Simulation summary

Within AM05, Mn4FePtNi4 [P4mm] (-0.8% biaxial strain in the (001) plane) is found to have a density of states within about 0.2 eV of the Fermi level of 0.873 states/eV per atom, a spin polarisation near the Fermi level of -33.10 % and a largest spin moment on one atom of 3.419 μB.

Within r²SCAN-L, Co$_2$Nb [P6$_3$/mmc, no. 194] is found to have a density of states within about 0.4 eV of the Fermi level of 1.429 states/eV per atom, a spin polarisation near the Fermi level of -10.30 % and a largest spin moment on one atom of 1.072 μB.

Within optB86b-vdW, CoAg2CuIn2 [P3m1] is found to have a computed band gap of 0.0 eV.

Within evGW0@r²SCAN, monoclinic Te₂SeSO₈ [Cm] is found to have a computed band gap of 4.8 eV.